First-principles data

| formula | symmetry | theory | remark | result | experimental value |
|---|---|---|---|---|---|
| rhombohedral CaN₂Sn | R-3m, No. 166 | r²SCAN+rVV10 | - | E_f -0.70 eV per atom | - |
| orthorhombic O₂Ti | Pmmn, No. 59 | HSE06 | - | E_f -3.14 eV per atom | O2Ti (phase not stated): formation enthalpy -218 kcal/mol (298 K) |
| (0 0 1)-oriented tetragonal AlPd₄Sr surface | P4/mmm, No. 123 | r2SCAN | - | surface energy σ 0.95 J m⁻² | - |
| monoclinic Ca₃GeS₄Y₂ | C2/m, No. 12 | r2SCAN | - | mass density 3.55 g/cm^3; signed distance to the hull of all other phases (positive above) 44 meV/atom; E_coh 5.14 eV per atom; D(EF) 0.03 per eV per atom | - |
| (3 0 1)-oriented orthorhombic O₇PbSm₂Zr surface | Imma, No. 74 | r2SCAN | may be polar | surface energy σ 1.23 J m⁻² | - |
| (1 3 1)-oriented orthorhombic AgO₅Ti₂ surface | Cmcm, No. 63 | r2SCAN | - | surface energy σ 0.65 J m⁻² | - |
| tetragonal Fe₄MnSi₂Ti | P4/mmm, No. 123 | r2SCAN | - | E_f -0.33 eV per atom | - |
| DyTiO3Cl | C2/m | HSE06 | 4f levels left out | theoretical band-gap energy 4.94 eV | - |